Relaxed structures from a DFT study of the gas-phase abstraction Si(CH3)3(N(CH3)2) + O → Si(CH3)3(N(CH2)(CH3)) + OH

They can include metastable forms and fragments. Learned potentials proposed many of the starting structures.

The products' complex (5 C, 15 H, 1 N, 1 O and 1 Si atoms, triplet), relaxed in ωB97X-D3(BJ):
23
pbc="F F F"
C 0.775 -1.431 1.409
H 1.292 -0.707 2.042
H 2.161 -1.603 -0.005
H 0.61 -2.436 1.813
N -0.179 -0.942 0.538
C -1 -1.932 -0.144
H -1.483 -2.603 0.586
H -1.793 -1.437 -0.723
H -0.399 -2.546 -0.839
Si -0.19 0.716 -0.069
C -1.89 1.435 0.226
H -1.944 2.463 -0.168
H -2.676 0.848 -0.274
H -2.123 1.469 1.301
C 1.107 1.688 0.848
H 2.112 1.271 0.677
H 1.107 2.726 0.48
H 0.917 1.718 1.932
C 0.18 0.692 -1.898
H -0.564 0.106 -2.461
H 0.174 1.717 -2.305
H 1.174 0.255 -2.086
O 2.629 -1.466 -0.879

The reactants' complex (5 C, 15 H, 1 N, 1 O and 1 Si atoms, triplet), relaxed in ωB97X-D3(BJ):
23
pbc="F F F"
C 1.38 -1.547 0.626
H 2.028 -0.786 1.081
H 1.874 -1.923 -0.292
H 1.29 -2.383 1.339
N 0.069 -0.994 0.344
C -0.87 -1.981 -0.157
H -0.95 -2.818 0.556
H -1.868 -1.537 -0.27
H -0.555 -2.387 -1.138
Si -0.081 0.692 -0.147
C -1.877 1.188 -0.069
H -1.96 2.271 -0.259
H -2.49 0.676 -0.826
H -2.295 0.98 0.927
C 0.959 1.747 0.985
H 2.038 1.561 0.863
H 0.783 2.81 0.75
H 0.686 1.577 2.037
C 0.539 0.871 -1.908
H -0.046 0.248 -2.603
H 0.461 1.916 -2.249
H 1.596 0.57 -1.992
O -0.715 -0.749 2.4
